compound, system, method, remark, "H–As bond length at the defect (64-site supercell, single k-point) [Å]"
zinc-blende aluminum arsenide, "vacancy–H defect pair (V_{Al}–H_{i}), charge 0, C3v symmetry", HSE06 at r²SCAN's lattice, the ground state's spin is unsure, 1.513